Simulation summary

Task: estimate the DFT (LDA) result for POF in P2$_1$ (uniaxially strained by +1.2% along [001]) (remark: doubtful).
Answer: direction-averaged hole mass m$_h$ (harmonic mean) 1.224 m₀

Q: What does DFT (PBEsol) give for dolomite-type MgCdC2O6 in R-3 (remark: doubtful)?
A: The direction-averaged hole mass m$_h$ (harmonic mean) is 2.693 m₀.

Q: What does DFT (r2SCAN) give for Mg$_2$ZrSiO$_6$ in R3 (remark: doubtful)?
A: The direction-averaged hole mass m$_h$ (harmonic mean) is 3.230 m₀.

Q: What does DFT (r2SCAN) give for Bi$_2$S$_3$ in P31c ((0001) in-plane biaxial strain of -1.6%)?
A: The direction-averaged hole mass m$_h$ (harmonic mean) is 0.579 m₀, the E(ε) − E(0) is 2.845 meV/atom and the avg. in-plane stress (+ = tension) is -1.017 GPa.

Task: estimate the mBJ result for ordered Si$_{0.5}$Ge$_{0.5}$C in P3m1 (external pressure of 4 GPa).
Answer: direction-averaged hole mass m$_h$ (harmonic mean) 0.623 m₀

Task: estimate the WC result for pyrochlore La$_2$Sn$_2$O$_7$ (uniaxially strained by -1% along [001]).
Answer: direction-averaged hole mass m$_h$ (harmonic mean) 1.047 m₀

Q: What does DFT (PBEsol) give for Ag$_2$InAlS$_2$TeSe in P1?
A: The direction-averaged hole mass m$_h$ (harmonic mean) is 0.287 m₀.

Task: estimate the DFT (r2SCAN) result for SrCa$_2$PbTe$_4$ in P2/m (remark: doubtful).
Answer: direction-averaged hole mass m$_h$ (harmonic mean) 0.692 m₀

Q: What does vdW-DF2 give for alpha-KrF$_2$ (external pressure of 2 GPa) (remark: doubtful)?
A: The direction-averaged hole mass m$_h$ (harmonic mean) is 3.098 m₀.

Task: estimate the optB86b-vdW result for Al$_5$PAs$_3$Sb in Imm2 (remark: doubtful).
Answer: direction-averaged hole mass m$_h$ (harmonic mean) 0.268 m₀

Task: estimate the DFT (r2SCAN) result for Ba$_2$MnP$_2$O$_8$ in C2/m ((001) in-plane biaxial strain of -1.6%) (remark: doubtful).
Answer: direction-averaged hole mass m$_h$ (harmonic mean) 1.991 m₀

Q: What does DFT (r2SCAN) give for Pb2NbIrO6 in Fm-3m (on the lattice of Ba2NbIrO6) (remark: doubtful)?
A: The direction-averaged hole mass m$_h$ (harmonic mean) is 1.710 m₀.